r²SCAN-D4//ωB97X-D3(BJ) gives the gas-phase dissociative electron attachment e⁻ + CH2FBr → CH2F⁻ + Br (remark: not checked against measurements) a reaction threshold energy from thermochemistry at 0 K of 2.85 eV.

rev-vdW-DF2 gives adsorbed cyclo[CCCHCHCH] on the Si-terminated NbSi₂(10-12) surface (remark: the surface itself rearranges) a total net Bader charge summed over the adsorbate atoms of -1.80 e, a work function change upon adsorption at one adsorbate per 1.53 nm² of -0.42 eV and a highest adsorbate normal-mode frequency (harmonic approximation) of 3128 1/cm.

ωB97M-V//ωB97X-D3(BJ) predicts that the gas-phase dissociative ionization e⁻ + BMe2(SMe) → BMe(SMe)⁺ + CH3 + 2 e⁻ (remark: not checked against measurements) has a reaction threshold energy from thermochemistry at 0 K of 10.62 eV.

DD-r²SCAN gives cadmium replacing silicon in 4H-carborundum (P6₃mc, No. 186) (at a hexagonal (h) Si lattice site, total spin moment 1 μB in the -1 charge state and 0 μB in the -2 charge state) a (−/2−) defect level above the top of the valence band of 1.58 eV and a (−/2−) defect level below the bottom of the conduction band of 1.92 eV.

ωB97X-D3(BJ) predicts that the TS of the addition reaction OsO₄(g) + HCHO(g) → OsO₂(HCOO)(OH)(g) (singlet reaction channel) has an imag. freq. (abs. value) of 1199 1/cm and a net Hirshfeld charge on the first reactant moiety of -0.11 e.

HSE06 predicts that Pt2Si (I4/mmm) (r2SCAN structure) has an average Fermi velocity of 13.6 ×10⁵ m/s.

RPBE on rev-vdW-DF2 geometries predicts that single V atom on freestanding pristine monolayer 1H-TaS₂ (remark: the same calculation in r2SCAN+rVV10 missed its lab check) has a binding strength at the deepest site, measured from the isolated atom (positive if bound) of 4.63 eV and an ETS (through-sheet penetration, free atom = 0) of -1.65 eV.

r²SCAN+rVV10 gives a gain peak (mostly the scissor of BH2 bonded to Si) in the infrared difference spectrum (after less before, reacting groups only, field normal to the surface, 20 cm-1 line width) of the step BH3(g) → BH2* + H* (at two bonded surface atoms (bare Si and bare Si)) on (110)-oriented silicon with hydrogen surface termination outside the reaction site (lateral cell size 1.3 nm²) (remark: the product may have lower forms) a harmonic frequency of 1128 1/cm.

HSE06 predicts that Cl on S's site next to interstitial H in 2H-MoS2 (P63/mmc) (2H polytype, at the measured lattice, charge 0, Cs symmetry, local vibrational mode: the 2nd highest of 5, a bend or wag of H across its bonds to Mo and Cl) has a harmonic vibrational frequency of 755 1/cm.

scalar-relativistic r²SCAN predicts that a pair of neutral H and Li atoms in vacuum (lowest-energy spin-unrestricted solution found) (remark: spin-contaminated, so the true ground state's may differ) has a net unpaired electron count at an internuclear distance of 0.125 Å of 0.00, a net unpaired electron count at an internuclear distance of 0.15 Å of 0.00, a net unpaired electron count at an internuclear distance of 0.2 Å of 0.00, a net unpaired electron count at an internuclear distance of 0.25 Å of 0.00, a net unpaired electron count at an internuclear distance of 0.3 Å of 0.00 and a net unpaired electron count at an internuclear distance of 0.35 Å of 0.00.

optB88-vdW//rev-vdW-DF2 gives the reaction Al(acac)Cl* → AlCl* + acac* on Al-terminated RuAl(100) (acac: acetylacetonate) (remark: this method puts whole depositions too far uphill) a reaction energy at infinite separation of the adsorbed species of 1.66 eV.

r²SCAN+rVV10 predicts that an isolated slab with 12 metal-atom layers built from bulk ferroelectric Pca21 Hf₀.₅Zr₀.₅O₂ in the (011) orientation (c-axis polarization, alternating hafnium and zirconium planes, uptake of 1 OH⁻ per 37 Å² on the positive face and as many H⁺ on the negative face) (remark: not checked against measurements) has a mean Bader charge of the cations in cation layer 1 from the face the polarization points toward of 2.62 e, a mean Bader charge of the cations in cation layer 2 from the face the polarization points toward of 2.65 e, a mean Bader charge of the cations in cation layer 3 from the face the polarization points toward of 2.66 e, a mean Bader charge of the cations in cation layer 4 from the face the polarization points toward of 2.67 e, a mean Bader charge of the cations in cation layer 5 from the face the polarization points toward of 2.67 e and a mean Bader charge of the cations in cation layer 6 from the face the polarization points toward of 2.67 e.

r2SCAN gives a zinc vacancy defect complexed with hafnium replacing indium in indium gallium zinc oxide (P2/m, No. 10) (Ga and Zn ordered in rows, charge -1, on the In site with 6 O at 2.17 to 2.23 Å, atom: O with 1 Hf at 1.99 Å and 2 In at 2.10 to 2.11 Å, 2.0 Å from the defect) a ground-state Bader charge of O of -1.24 e and a Bader charge difference Δq of O (defective minus pristine crystal) of 0.04 e.

PBEsol + Boltzmann transport predicts that Nb3Be2 (P4/mbm) (remark: the same calculation in r2SCAN missed its lab check; the mean free path is too short for Boltzmann transport to be reliable) has an electron mean free path λ along a at 295 K, from the ρλ product and the phonon-limited resistivity of 2.20 nm, an electron mean free path in the c direction at 295 K, as the ρλ product over the electron-phonon resistivity of 2.61 nm, an a-axis electron mean free path at 295 K (current-weighted average) of 2.54 nm and a current-weighted average electronic mean free path in the c direction at 295 K of 2.93 nm.

scalar-relativistic r²SCAN gives a pair of neutral F and Y atoms in vacuum (lowest-energy state found, ratio of the interatomic potential to the unscreened nuclear repulsion) (remark: not checked against measurements) a screening function at an interatomic distance of 1.6 Å of -0.00148.

HSE06 predicts that the phosphorus interstitial in hexagonal indium mononitride (remark: a lower state may be missing; the guest may have taken a host atom's site; this method missed its lab check) has a highest thermodynamically stable charge state of 5 e.

LAK on r²SCAN geometries gives an H on metal at interstitial H (charge -1) in amorphous indium gallium zinc oxide with an atomic ratio of In:Ga:Zn = 1:1:2 (remark: such values missed their lab check, which had only other elements; a learned potential made the glass; some sites include a lasting rearrangement of the glass; most sites probably have a lower form) a size of the quadrupole coupling C_Q of ²H (mean over the 4 sites where it's bonded to 2 Zn) of 0.048 MHz.

LDA gives a 0°-aligned H-MoTe₂ bilayer undergoing interlayer slip from AbA BcB to AbA CaC (under +2% biaxial strain, stacking listed bottom to top, anions in uppercase) (remark: not checked against measurements) a line energy of a shear domain wall in the Frenkel-Kontorova model of 1.027 eV/nm, a tensile domain wall energy (Frenkel-Kontorova model) of 1.650 eV/nm and a domain wall (DW) width (tensile type, Frenkel-Kontorova estimate) of 4.38 nm.

optB88-vdW on rev-vdW-DF2 geometries gives an ordered monolayer of the carboxylic acid C12H24O2 (R-COOH → RCOO* + ½ H2, R = undecyl) on clean Cu(111) single-crystal surface (molecular coverage 5.21 nm⁻², 2 per periodic cell) (remark: this kind of calculation missed its lab check; such changes were mostly too negative; noisy by about 0.05 eV) a work function difference (coated minus uncoated) of -0.96 eV.

transition-state theory on r²SCAN+rVV10 gives bis(cyclopentadienyl)dihydridomolybdenum adsorbed on TiN(111), with a full layer of O in the places of the next N, and H on one O in three (0.93 nm² cell) (remark: not checked against measurements) a molecular desorption activation energy from the local Arrhenius slope at 250 °C of 0.97 eV, a log10 of the pre-exponential for desorption of the adsorbed molecule without reaction, in s⁻¹, at 250 °C of 17.5, a log10 of the molecular desorption rate constant in s⁻¹ at 150 °C of 5.9, a log10 of the molecular desorption rate constant in s⁻¹ at 250 °C of 8.1, a log10 of the molecular desorption rate constant in s⁻¹ at 350 °C of 9.6 and a log10 of the molecular desorption rate constant in s⁻¹ at 450 °C of 10.7.

r²SCAN+rVV10//rev-vdW-DF2 gives the NiCl₂ + SiH₃ → NiCl + SiH₃Cl reaction with all species adsorbed on Ni/Si-terminated NiSi(111) (remark: the same calculation in rev-vdW-DF2 missed its lab check; a lower minimum lies just before the saddle; further bonds break past the saddle; the top lies below the separated reactants or products) an ETS − EIS, with the reactants adsorbed separately as the initial state of 0.46 eV.

r²SCAN molecular dynamics predicts that one impact of a neutral 25 eV He atom on W(100) without adsorbates (target at 0 K, bombarded at normal incidence, line of incidence 1.46 and 1.59 Å from two W atoms in the top surface plane, depth zero at the highest host atom, negative on the vacuum side) (remark: one trajectory, not a mean) has a projectile kinetic energy at 97.1 fs of 13.76 eV.

HSE06 gives carbon replacing oxygen in beta-gallia (C2/m, No. 12) (charge +1, spin 1/2, on the O site with 3 Ga at a mean 1.87 Å, about Cs symmetry, nucleus: O with 1 C at 1.45 Å and 2 Ga at 1.99 to 2.00 Å, 1.45 Å from the atom with the most spin) (remark: this charge is never the stable one) a ¹⁷O A-tensor eigenvalue of smallest magnitude of 4.81 MHz, an oxygen-17 hyperfine interaction tensor eigenvalue with the middle absolute value of 6.53 MHz, an oxygen-17 hyperfine interaction tensor eigenvalue farthest from zero of -29.8 MHz and a core-polarisation term of the isotropic ¹⁷O HFCC of 8.12 MHz.

HSE06 at r²SCAN's lattice predicts that carbon replacing silicon complexed with aluminum replacing silicon in beta-trisilicon tetranitride (P6₃/m, No. 176) (Cs-symmetric defect, net charge -1) has a minimum C-N bond distance at the defect site of 1.453 Å.